First-principles data

HSE predicts that a carbon–potassium defect pair (C_O–K_i) in quartz (silicon(IV) oxide) (P3_221) (charge 0, spin 1/2, about C1 symmetry, nucleus: O with 2 Si at 1.61 to 1.62 Å, 2.78 Å from the atom with the most spin) has a smallest-magnitude principal value of the ¹⁷O hyperfine tensor of 1.25 MHz, an oxygen-17 hyperfine interaction tensor eigenvalue with the middle absolute value of 1.30 MHz, a largest-magnitude principal value of the ¹⁷O hyperfine tensor of -14.2 MHz and an A_iso^core(¹⁷O) of 4.07 MHz.